DFT results

Compound & Symmetry & System & Theory & Average nearest-neighbor distance [Å] & Extent of the slab's atomic coordinates along the surface normal [Å] & Smallest interatomic separation [Å] \\
\hline
rutile TiO2 & P42/mnm & (100) surface, 6.9 Å film & PBEsol & 1.867 & 6.457 & 1.840 \\
W-Pb compound WPb2 & P6222, no. 180 & (0001) slab, 12.7 Å film & PBE & 2.909 & 10.77 & 2.721 \\